Calculated properties

formula; theory; remark; distance to the nearest Cu atom (at the easiest hop's saddle) [Å]; height above the clean surface's outermost atom (at the easiest hop's saddle) [Å]; Bader charge (at the easiest hop's saddle) [e]; magnitude of its Hirshfeld spin moment (at the easiest hop's saddle) [μB]
a single W adatom on Cu(111) with Pd in a quarter of its top layer; r2SCAN+rVV10; the added element's arrangement is assumed; 2.41; 1.92; 0.39; 3.58